DFT results

a single Ru adatom on Cu(100) with Ti in a quarter of its top layer was studied in DFT (PBEsol) (remark: the same calculation in r2SCAN+rVV10 missed its lab check on metal adatoms; the adatom is metastable, as it's lower once it enters or rearranges the surface; the added element's arrangement is assumed), where its adsorption energy from the free atom (negative if bound) equals -6.799 eV.
a Ti adatom on Ru(0001) was studied in DFT (PBEsol) (remark: the same calculation in r2SCAN+rVV10 missed its lab check on metal adatoms), where its adsorption energy from the free atom (negative if bound) equals -6.739 eV.